{"compound": "a-In–Ga–Zn–O with cation ratio In:Ga:Zn = 2:3:1", "system": "In atom (bonded to 5 O and 1 H; to 5 O without the defect; 2.01 Å from the defect) at an O vacancy holding one H (charge -1; as H on metal; the missing O was bonded to 1 In and 2 Ga; nearest metals In at 1.8 Å, Ga at 1.8 Å, Ga at 2.4 Å, Zn at 2.8 Å and In at 2.9 Å)", "method": "LAK on r²SCAN geometries", "remark": "such values missed their lab check, which had only other elements; a learned potential made the glass; metals trap two of the electrons, and in HSE06 such forms are almost never as stable as charge +1", "QCC C_Q for In-115 [MHz]": 110}